r²SCAN-D4//ωB97X-D3(BJ) predicts that dissociative electron ionisation of an isolated TiO(OH) molecule into TiO⁺, neutral OH and 2 outgoing electrons (remark: not checked against measurements) has a thermochemical onset at 0 K of 11.56 eV.

ωB97M-V//ωB97X-D3(BJ) gives the gas-phase DEA pathway from Al(OAc)2 to the fragment anion OAc⁻ and its neutral counterpart Al(OAc) (remark: not checked against measurements) a thermochemical onset at 0 K of 0.49 eV.